film of AlCo on amorphous ZrO2; DFT (r2SCAN) (remark: a learned potential made the glass; this method failed a lab check: effective work function on HfO₂); EWF: 3.98 eV
film of Fe3Ti on amorphous ZrO2; DFT (r2SCAN) (remark: a learned potential made the glass; this method failed a lab check: effective work function on HfO₂); EWF: 3.99 eV
film of CaIr on amorphous Al2O3; DFT (r2SCAN) (remark: a learned potential made the glass; this method failed a lab check: effective work function on HfO₂); EWF: 3.34 eV
film of NiZn on amorphous Al2O3; DFT (r2SCAN) (remark: a learned potential made the glass; this method failed a lab check: effective work function on HfO₂); EWF: 3.80 eV
film of V on amorphous SiO2; DFT (r2SCAN) (remark: a learned potential made the glass); EWF: 3.93 eV; vacuum WF of the gate electrode with the dielectric removed: 3.87 eV; work of adhesion W_ad for rigid separation: 2.86 J/m2
CdHf on amorphous HfO2; DFT (r2SCAN) (remark: a learned potential made the glass; this method failed a lab check: effective work function on HfO₂); EWF: 3.55 eV
CdRu on amorphous Al2O3; DFT (r2SCAN) (remark: a learned potential made the glass; this method failed a lab check: effective work function on HfO₂); EWF: 3.90 eV
film of Nb on amorphous HfSiO4; DFT (r2SCAN) (remark: a learned potential made the glass; this method failed a lab check: effective work function on HfO₂); EWF: 4.01 eV
film of SnSr on amorphous ZrO2; DFT (r2SCAN) (remark: a learned potential made the glass; this method failed a lab check: effective work function on HfO₂); EWF: 3.56 eV
film of BeNb on amorphous HfO2; DFT (r2SCAN) (remark: a learned potential made the glass; this method failed a lab check: effective work function on HfO₂); EWF: 3.61 eV
film of Ga on amorphous SiO2; DFT (r2SCAN) (remark: a learned potential made the glass); EWF: 4.19 eV; vacuum WF of the gate electrode with the dielectric removed: 4.29 eV; work of adhesion W_ad for rigid separation: 0.169 J/m2
film of Nb3Cu on amorphous ZrO2; DFT (r2SCAN) (remark: a learned potential made the glass; this method failed a lab check: effective work function on HfO₂); EWF: 3.94 eV
film of Nb3Hf on amorphous Al2O3; DFT (r2SCAN) (remark: a learned potential made the glass; this method failed a lab check: effective work function on HfO₂); EWF: 3.83 eV
film of Au3Ni on amorphous SiO2; DFT (r2SCAN) (remark: a learned potential made the glass); EWF: 4.90 eV; vacuum WF of the gate electrode with the dielectric removed: 5.16 eV; work of adhesion W_ad for rigid separation: 0.182 J/m2